First-principles data

Q: What does vdW-DF-C09 give for Li₄N₄PbSr₃ (I4̄2m, #121) (remark: doubtful: the cell and its end members may not have kept one structure)?
A: The energy relative to the composition-weighted average of LiSrN and LiPbN in their P42/mmc forms is -20.97 meV per atom.